Computed values

Ca and Hf co-doped wurtzite AlN (16.7% and 16.7% of cation sites, respectively), (0001) film, biaxial strain ε = -3%, one quasi-random cation arrangement in an Al32Ca8Hf8N48 cell by r2SCAN+rVV10 (remark: this method missed its lab check) -> high-frequency dielectric constant perpendicular to the c axis 4.97, electronic contribution-only relative permittivity ε∞,33, 3 ∥ c 5.13
gas-phase dissociation Mo(NtBu)H2⁺ → MoH2 + NtBu⁺ (rearranged) by ωB97M-V//ωB97X-D3(BJ) (remark: not checked against measurements; unsure, as CCSD(T) disagrees) -> dissociation energy (T = 0 K) 3.55 eV
star-C4 adsorbed on Si-terminated NiSi2(111), star-C4: three bare carbon atoms around a fourth by rev-vdW-DF2 (remark: this method missed its lab check; the surface itself rearranges) -> formation energy relative to CH4(g) and H2(g) 10.58 eV
tetragonal (P42/nmc) Hf0.5Zr0.5O2 with Ta on 6.25% of the cation sites and N on 3.12% of the anion sites, stress-free, one quasi-random Hf15Zr15Ta2O62N2 cell by r2SCAN+rVV10 -> average Bader charge per Ta atom 2.90 e, average Bader charge per Hf atom 2.73 e, average Bader charge per Zr atom 2.69 e, average Bader charge per O atom -1.35 e, average Bader charge per N atom -1.65 e
a-Al2O3 slab with 7.2 surface OH per nm², reaction MoF6 → MoF5* + F* at a full inhibitor layer of ethanol (bound by EtOH + OH* → C2H5O* + H2O; 5.4 per nm²), less one molecule per cell,, 10 Pa gas pressure, 1.11 nm² cell by transition-state theory on HSE06-D3(BJ)//r2SCAN+rVV10 (remark: not checked against measurements; one patch of a glass that a learned potential made; other bonds change too; the product can fall back, so it assumes a further step that takes 1 s; the slab has a lower form; with estimated vibrations) -> log10 of the net rate per site in s⁻¹ at 250 °C, ignoring competing reactions -10.2, log10 of the net rate per site in s⁻¹ at 400 °C, ignoring competing reactions -8.2, log10 of the net rate per site in s⁻¹ at 550 °C, ignoring competing reactions -8.0
the aqueous cleavage of the Si-N bond of Si(NH2)3-N(SiH3)2 (a cluster model of silicon nitride) by acid hydrolysis with H3O⁺, 3 further explicit waters, etchant at 1 mol/L, associative path by ωB97M-V/SMD//B3LYP-D4 (remark: this method missed its lab check) -> Gibbs free energy of association of the separated reactants into the reactant complex at 25 °C -17.7 kJ/mol, Gibbs free energy of the first transition state (Si-O bond formation) relative to the separated reactants at 25 °C -2.9 kJ/mol, relative free energy ΔG of the adduct IM1 at 25 °C (separated reactants taken as zero) -19.2 kJ/mol, ΔG(separated reactants → TS2) at 25 °C with 3 H transfers in TS2 8.0 kJ/mol, ΔG(IM2) relative to isolated reactants (adduct, T = 25 °C) -74.3 kJ/mol, relative Gibbs energy of transition state 3 (Si-O formation and 2 H transfers, separated reactants = 0, 25 °C) -5.4 kJ/mol
Cu(P(CH3)3)Cp adsorbed on Al-terminated θ-CuAl2(001) by r2SCAN+rVV10//rev-vdW-DF2 (remark: the same calculation in rev-vdW-DF2 missed its lab check on binding energies) -> harmonic Gibbs free energy of adsorption at 10 Pa and 200 °C -0.39 eV, harmonic Gibbs free energy of adsorption at 10 Pa and 300 °C -0.11 eV, harmonic Gibbs free energy of adsorption at 10 Pa and 400 °C 0.17 eV
Kr–Au pair (neutral atoms, isolated), lowest-energy electronic solution found, vs. two non-interacting atoms by scalar-relativistic MP2 (remark: not checked against measurements) -> interaction energy ΔE_int at 3 Å 0.012 eV
CH3CH(CH3)CH2CH(CH3)CH3(a) → CH3CH(CH3)CH2C(CH3)CH3(a) + H(a) on the Ru(10-11) facet by RPBE//rev-vdW-DF2 (remark: not checked against measurements) -> reaction energy with each species adsorbed separately 0.45 eV
gas-phase ion-pair formation e⁻ + AlBr3(thf) → AlBr2(thf)⁺ + Br⁻ + e⁻, thf: tetrahydrofuran by PBE0-D3(BJ)//ωB97X-D3(BJ) (remark: not checked against measurements) -> thermochemical onset at 0 K 6.92 eV
methylated amorphous SiO2 (a model of SiOCH), with 2.8 Si-CH3 and 1.4 OH per nm², WCl5 adsorbed, 1.45 nm² cell, gas at 10 Pa by transition-state theory on rev-vdW-DF2//r2SCAN+rVV10 (remark: not checked against measurements; one patch of a glass that a learned potential made; the slab may have a lower form) -> log10 of the equilibrium fractional coverage by the intact molecule at 250 °C, ignoring reactions -7.4
bare W(110) slab, surface W atom (bonded to 10 W, and to F and Cl of the adsorbate; 0.1 Å above the adsorbate-free surface's top heavy atom) beside reacted ClF3 (split into Cl (on W) and 3 × F (on W)), surface coverage 0.88 nm⁻² by PBEsol ΔSCF on r2SCAN+rVV10 geometries (remark: its lab check passed, but had no case like this; other products may be lower) -> tungsten 4f7/2 electron binding energy below the Fermi level after calibration against a single experimental peak 31.43 eV, W 4f7/2 CLS relative to the substrate component 0.03 eV